Computed values

Crystal & Symmetry & Case & Theory & Remark & Result \\
\hline
CsZnBiBr$_6$ & P312, no. 149 & - & r²SCAN & without LO-TO splitting & top optical phonon 171 cm-1 \\
Ta5Ti3C4 & Cm & - & HSE & - & density of states within about 0.4 eV of the Fermi level 0.489 states/eV per atom \\
VIr$_5$ & P4/mmm, no. 123 & - & r2SCAN+rVV10 & - & density of states within about 0.2 eV of the Fermi level 0.835 states/eV per atom \\
InGaSe2I2 & Cm & +0.75% biaxial strain in the (010) plane & PET-OMat-S+D3(BJ) (machine-learned potential) & - & volume 32.9 Å³/atom \\
Sr$_2$MnZnO$_2$Te$_2$ & Cm, no. 8 & - & r2SCAN+rVV10 & - & mean electron mass 1.23 m_e \\
SnGeN2 & I-42d & - & PET-MAD-S 1.6 (machine-learned potential) & without LO-TO splitting & top optical phonon 806 cm-1 \\
dhcp Pd & P63/mmc & -0.8% uniaxial strain along [11-20] & GGA-PBEsol & - & lowest optical phonon at the zone centre (negative if imaginary) 54.74 cm⁻¹ \\
MoWTe4 & P-3m1 & 2 + 2 superlattice & r2SCAN+rVV10 & - & mean lattice thermal conductivity at 300 K 17.85 W/(m K); lattice thermal conductivity across the c axis at 300 K 26.21 W/(m K); mean lattice thermal conductivity at 300 K with a single isotope of each element 18.75 W/(m K) \\
magnesium carbodiimide (MgCN$_2$) & R$\bar{3}$m, no. 166 & -1% uniaxial strain along [0001] & HSE & - & calculated smallest direct gap 5.852 eV; energy relative to the unstrained cell 1.285 meV/atom; uniaxial stress, positive in tension -3.609 GPa \\
GaAlPN & P-4m2 & - & PET-OMAD-S (machine-learned potential) & - & shear modulus (Hill average) 63.22 GPa; Young's modulus (Hill average) 161.1 GPa; elastic constant C11 224.7 GPa; elastic constant C12 43.52 GPa; elastic constant C13 91.02 GPa; elastic constant C33 169.2 GPa \\
Cu4Sn & I4/m & - & optB88-vdW & - & volume 14.0 Å³/atom \\
Ga3NAs2 & P3m1 & -1.2% biaxial strain in the (10-10) plane & r²SCAN & - & calculated band gap 0.00 eV \\